Simulation summary

## a single W adatom on Au(111) under 1.5% of biaxial tension
transition-state theory on RPBE with r2SCAN+rVV10's prefactor results
remark: not checked against measurements; the adatom is metastable, as it's lower once it enters or rearranges the surface; only a scale, as the barrier is under 3 kT
hopping rate per path in the easiest direction at 250 °C: 2.4e+11 s⁻¹
hopping rate per path in the easiest direction at 400 °C: 4e+11 s⁻¹

## W at the fcc Cu Σ27 (115) symmetric tilt boundary about [1-10], with 1.0 solute atoms per square nanometre
RPBE results
remark: the same calculation in r2SCAN missed its lab check; may depend on the cell's size
segregation energy at the most favorable segregation site, referenced to the lowest-energy bulk Cu site (negative means segregation is favorable): -0.26 eV

## clean GaN(10-10) surface with an adsorbed Ru_2 cluster, lowest-energy structure found, unreacted with the surface
HSE06+D3(BJ)//r2SCAN+rVV10 results
remark: the same calculation in r2SCAN+rVV10 missed its lab check; the intact adatom is only metastable
energy per atom to break the cluster up completely into isolated adatoms on the surface: 0.91 eV
ΔE for detaching one adatom to infinite separation on the surface: 1.81 eV

## the reaction (CH3)3CNH2* → (CH3)3CNH* + H* on Mo(110) precovered with 2.3 acac per nm², 1.75 nm² cell, acac: acetylacetonate
RPBE//rev-vdW-DF2 results
remark: the layer has a lower arrangement that the search missed; the barrier may be too high, as the path starts above the reactants' lowest state; any barrier to entering the layer is left out
transition-state energy relative to the gas-phase reactant: 2.10 eV

## SiH<sub>2</sub>I<sub>2</sub> adsorbed on I-precovered (5.2 nm⁻²) Si-terminated NbSi<sub>2</sub>(10-12), slab cell with a surface area of 1.53 nm²
r2SCAN+rVV10//rev-vdW-DF2 results
remark: the same calculation in rev-vdW-DF2 missed its lab check on clean surfaces; the surface itself rearranges; an adsorbate has partly split; an adsorbed state may be short-lived; it may split as it lands; it binds differently on the clean surface
ΔΔE_ads vs. clean surface (positive = weaker binding): 0.89 eV

## ZnTe (space group F-43m), vacancy of Zn, net spin 0 μB at charge 0 and 1 μB at charge -1
DD-r2SCAN results
remark: the spin is unsure; such values missed their lab check
vertical optical emission energy, conduction band to defect, charge 0 before capture: 0.66 eV
optical ionization energy (vertical) for hole detrapping from charge 0: 1.83 eV

## the reaction N2* → 2 N* on Ir(211) precovered with 9.1 NH per nm², 1.09 nm² cell
harmonic transition-state theory on optB88-vdW//rev-vdW-DF2 results
remark: the same calculation in rev-vdW-DF2 missed its lab check on clean surfaces' barriers; the layer rearranges into a higher form than its reference, and a lower one may exist; the barrier may be too high, as the path starts above the reactants' lowest state
200 °C forward rate constant, log10(k/s⁻¹): -16.2
300 °C forward rate constant, log10(k/s⁻¹): -11.4
400 °C forward rate constant, log10(k/s⁻¹): -7.9

## Si dangling bond back-bonded to three Si atoms near the Al<sub>2</sub>O<sub>3</sub>/Si(001) interface, 0.5 Å into the Si from interface 2, the lower (001) face of Si against Al2O3, total charge 0, reaction: among the atoms of Si• + HCl, a step that breaks O-H
RPBE results
remark: one path at one site in one model; a more direct path may be much lower; more than one step, with one saddle converged; not checked against measurements
energy at the top of the minimum-energy path relative to the unreacted neutral dangling bond and isolated HCl: 1.35 eV

## otherwise clean Si(001)-2×1, reaction Br* + H* → HBr(g) (recombinative desorption) at facing atoms of two dimer rows (Si-Br and Ge-H), 2.36 nm² cell
HSE06-D3(BJ)//r2SCAN+rVV10 results
remark: a state with two lone dangling bonds may have a lower, spin-polarized form; its k-points omit Γ, so the gap may be too wide
calculated electronic gap of the thin slab model with its surface states following the reaction and release of any volatile product: 0.95 eV
vacuum-referenced highest occupied level of the reacted slab once any volatile product has desorbed: -5.48 eV
post-reaction slab LUMO (vs. vacuum, any volatile product removed): -4.53 eV

## Si(100)-(2×1) with one OH and one H on each dimer, all OH on the same side of the dimer row, etch step (*Si)2(*SiH)Si(OH) + HF(g) + HF(g) → (*Si)2(*SiH)SiF + HF(g) + H2O(g) (HF replacing OH, with a second HF as the proton's relay), 1.18 nm² slab cell
ωB97M-V//r2SCAN+rVV10 with a CCSD(T) cluster correction results
remark: not checked against measurements; the surface is metastable, as it has a lower form
pre-reaction coadsorption energy of both molecules, negative when bound: -1.28 eV

## hexagonal Hf (space group P6<sub>3</sub>/mmc), vacancy-mediated migration of Sn, substituting for Hf, as a complex with a vacant Hf site
RPBE on r2SCAN geometries results
remark: not checked against measurements
in-plane migration barrier, (001) plane: 0.96 eV
upper bound on the 3D migration barrier: 0.99 eV
E<sub>saddle</sub>,max (solute hops) − E<sub>min</sub> (solute–vacancy pair): 0.77 eV
E<sub>b</sub>(solute–vacancy), with E<sub>b</sub> > 0 for attraction: 0.15 eV

## β-ZrF4(100), ligand transfer F* + Zn(CH3)2 → CH3* + ZnF(CH3), which hands CH3 to a top Zr atom (originally bonded to 6 F), 1.54 nm² cell
r2SCAN+rVV10 results
remark: not checked against measurements
adsorption energy before reaction (negative if bound): -0.66 eV
reaction energy ΔE = E(separated products) − E(separated reactants): 1.24 eV
reaction energy with products still adsorbed, relative to the separated reactants: -0.72 eV
desorption energy of the product molecule: 1.96 eV